| compound | system | method | remark | height-matched single-line IR intensity gained per simulation cell [km/mol] |
|---|---|---|---|---|
| Si(110) surface with all other sites capped by H | gain peak (mostly the Si-H stretch of SiH2 bonded to C and Si) in the infrared difference spectrum (after less before, reacting groups only, field normal to the surface, 20 cm-1 line width) of the step SiH3CH3(g) → SiH2CH3* + H* (at two bonded surface atoms (bare Si and bare Si)), 1.3 nm² per periodic cell | r2SCAN+rVV10 | not checked against measurements; this method's intensities are noisy on Si and Ge, and weak ones by twofold or more; the product may have lower forms | 3.0 |
| α-cristobalite SiO2(101) with a single-silanol density of 4.9 nm⁻² | gain peak (mostly the rock of CH3 bonded to N) in the infrared difference spectrum (after less before, reacting groups only, field normal to the surface, 20 cm-1 line width) of the step O-Hf(C5H5)(NMe2)2* → O-HfH(C5H5)(NMe2)* + MeN=CH2 (earlier: HfCp(NMe2)3 binds at O-H and loses NMe2 as HNMe2), 1.6 nm² per periodic cell | r2SCAN+rVV10 | not checked against measurements; the product may have lower forms | 6.6 |